Task: estimate the DFT-HSE06 result for a copper-for-silver substitution in silver nitrate (#167) (on 1 of 6 sublattice sites).
Answer: theoretical maximum gap around the Fermi energy 2.084 eV and theoretical ε(lowest unoccupied) − ε(highest occupied) 2.084 eV

Q: What does DFT (LDA) give for an indium-for-aluminum substitution (site 5 of 8) in ordered AlAs0.875Sb0.125 (#8) (on 1 of 16 sublattice sites)?
A: The theoretical maximum gap around the Fermi energy is 1.221 eV and the theoretical ε(lowest unoccupied) − ε(highest occupied) is 1.221 eV.

Task: estimate the B3LYP result for Cd substituting for Ga (site 2 of 4) in Ga4Se3S (P-6m2) (3.12% Cd) (remark: doubtful: the k-mesh, or the interpolation on it, may be too coarse).
Answer: theoretical maximum gap around the Fermi energy 1.552 eV, theoretical ε(lowest unoccupied) − ε(highest occupied) 0.326 eV, total spin magnetic moment of the cell 1 Bohr magnetons and largest atomic spin magnetic moment 0.097 Bohr magnetons

Q: What does SOGGA11 give for a strontium-for-yttrium substitution (6-fold site) in Y2MgO4 (#74) (on 1 of 8 sublattice sites)?
A: The theoretical maximum gap around the Fermi energy is 4.385 eV and the theoretical ε(lowest unoccupied) − ε(highest occupied) is 0.000 eV.

Q: What does DSH give for a neutral O vacancy in Pb2AlTaO6 (R-3) (40-atom cell) (remark: doubtful)?
A: The theoretical maximum gap around the Fermi energy is 1.948 eV.

Task: estimate the HSE12 result for HfMnF6 (#225).
Answer: theoretical maximum gap around the Fermi energy 6.534 eV, theoretical ε(lowest unoccupied) − ε(highest occupied) 6.534 eV and largest atomic spin magnetic moment 4.491 Bohr magnetons

Task: estimate the DFT (LDA) result for Ga2S2Te (I41md).
Answer: theoretical maximum gap around the Fermi energy 1.974 eV and theoretical ε(lowest unoccupied) − ε(highest occupied) 1.974 eV

Task: estimate the AM05 result for Ga6P3As2Sb (#25).
Answer: theoretical maximum gap around the Fermi energy 0.607 eV and theoretical ε(lowest unoccupied) − ε(highest occupied) 0.607 eV

Q: What does HSEsol give for an arsenic-for-selenium substitution (next to 3 Al) in a sheet of AlInSe3 (As doping level: 8.33%) (remark: doubtful)?
A: The theoretical maximum gap around the Fermi energy is 2.025 eV, the total spin magnetic moment of the cell is 1 Bohr magnetons and the largest atomic spin magnetic moment is 0.178 Bohr magnetons.

Task: estimate the DD-RSH-CAM result for a neutral oxygen monovacancy (3-fold site) in BaO8Cl2 (#70) (44-site supercell).
Answer: theoretical maximum gap around the Fermi energy 9.925 eV and theoretical ε(lowest unoccupied) − ε(highest occupied) 9.925 eV

Task: estimate the DFT-HSE06 result for a neutral hydrogen monovacancy in NiSrH6 (#166) (32-site supercell).
Answer: theoretical maximum gap around the Fermi energy 1.831 eV, theoretical ε(lowest unoccupied) − ε(highest occupied) 1.831 eV, total spin magnetic moment of the cell 1 Bohr magnetons and largest atomic spin magnetic moment 0.574 Bohr magnetons

Task: estimate the HLE17 result for Nb substituting for Ta in Ba2LaTaO6 (R-3) (25% Nb).
Answer: theoretical maximum gap around the Fermi energy 3.501 eV and theoretical ε(lowest unoccupied) − ε(highest occupied) 3.501 eV